{"formula": "Zr2Pt2In", "sg": "P4_2/mnm", "xc": "r²SCAN", "ρλ along the worst axis [×10⁻¹⁶ Ω m²]": 33.3}
{"formula": "Mg4In3Sn", "sg": "Pmma", "xc": "r²SCAN", "ρλ along the worst axis [×10⁻¹⁶ Ω m²]": 12.4}
{"formula": "La8Al2Sn", "sg": "Immm", "xc": "r²SCAN", "ρλ along the worst axis [×10⁻¹⁶ Ω m²]": 25.4}
{"formula": "AgZnAl", "sg": "P3m1", "xc": "r²SCAN", "ρλ along the worst axis [×10⁻¹⁶ Ω m²]": 11.5}
{"formula": "Ca5Ga2Al3Sn", "sg": "P-6m2", "xc": "r²SCAN", "ρλ along the worst axis [×10⁻¹⁶ Ω m²]": 40.7}
{"formula": "Zr10Ga6C", "sg": "P-31m", "xc": "r²SCAN", "ρλ along the worst axis [×10⁻¹⁶ Ω m²]": 43.1}
{"formula": "Zr3InS", "sg": "C2/m", "xc": "r²SCAN", "ρλ along the worst axis [×10⁻¹⁶ Ω m²]": 63.2}
{"formula": "Ti2PdAu6", "sg": "C2/m", "xc": "r²SCAN", "ρλ along the worst axis [×10⁻¹⁶ Ω m²]": 39.9}
{"formula": "La6CP2Se3", "sg": "C2/m", "xc": "r2SCAN+rVV10", "ρλ along the worst axis [×10⁻¹⁶ Ω m²]": 31.0}
{"formula": "ScZn2Ga", "sg": "P4/mmm", "xc": "r²SCAN", "ρλ along the worst axis [×10⁻¹⁶ Ω m²]": 9.78}
{"formula": "Sc6MgIr5", "sg": "Immm", "xc": "r²SCAN", "ρλ along the worst axis [×10⁻¹⁶ Ω m²]": 29.4}
{"formula": "In11S16", "sg": "P-4m2", "xc": "r²SCAN", "ρλ along the worst axis [×10⁻¹⁶ Ω m²]": 93.5}